Calculated properties

Compound & Case & Functional & Remark & Result \\
\hline
fluorinated ZnO(10-10) (wurtzite) with F at 11.9 per nm² & surface Zn atom (bonded to 3 F and O, and to Cl of the adsorbate; 1.3 Å below the adsorbate-free surface's top heavy atom) beside intact adsorbed MoO2Cl2, areal coverage of 0.75 per square nanometer & PBEsol ΔSCF on r2SCAN+rVV10 geometries & its lab check passed, but had no case like this; the surface is metastable, as it has a lower form; partly dissociated, with a bond stretched by over 18%; its calibration, in a metal, may not carry over; at best metastable, as a reacted form is lower; a bond of the surface opens & Zn 2p3/2 core-level binding energy (CLBE, from the surface's pre-adsorption vacuum level, aligned to one measured peak) 1027.98 eV \\
Ru(0001)-(2×2) with 0.25 ML of O in hcp sites & Zn atom (bonded to 2 C, and to Ru of the surface) of intact adsorbed ZnMe2, areal coverage of 0.99 per square nanometer & RPBE ΔSCF on r2SCAN+rVV10 geometries & its lab check passed, but had no case like this; its calibration, in a metal, may not carry over; at best metastable, as a reacted form is lower & Zn 2p3/2 BE (vs. E$_F$, one-point calibration to experiment) 1021.29 eV \\
bare (10-10)-oriented β-Si$_3$N$_4$ surface & Zn atom (bonded to 2 C, and to 2 N of the surface) of intact adsorbed ZnEt2, areal coverage of 0.76 per square nanometer & r2SCAN ΔSCF on r2SCAN+rVV10 geometries & its lab check passed, but had no case like this; its calibration, in a metal, may not carry over; at best metastable, as a reacted form is lower & Zn 2p3/2 core-level binding energy (CLBE, from the surface's pre-adsorption vacuum level, aligned to one measured peak) 1025.68 eV \\